Au3PdCu4Sn4 [Amm2] (uniaxial strain ∥ [100]: -0.75%) was studied in PBE, where its average volume per atom equals 18 Å³ per atom.

HfZr3Se8 [P-3m1] (+1% biaxial strain in the (0001) plane) was studied in GFN1-xTB (tight binding) (remark: doubtful: it relaxed to a cell whose proportions differ from the given one's by over 8%), where its average volume per atom equals 25 Å³ per atom.

Within PBEsol, ordered BaZr0.5Ti0.5O3 [P4/mmm] is found to have an average volume per atom of 14 Å³ per atom.

Zr3S [R-3c] was studied in r2SCAN, where its average volume per atom equals 22 Å³ per atom.